Computed values

* Y4Rh2Au, (10-11)-oriented film, approximately 12 Å thick, indexed in the unit cell of the ordered structure: DFT (r2SCAN) computed bandgap 0.0 eV
* BaTiS4 (001) surface (space group No. 15), 8.3 Å thick layer: hybrid DFT (HSE06) computed bandgap 2.3 eV
* CaLa2Ni2 (100) surface (space group No. 65), 6.2 Å thick layer: HISS computed bandgap 0.0 eV
* La2SeS3 (space group No. 44): N12 computed bandgap 1.6 eV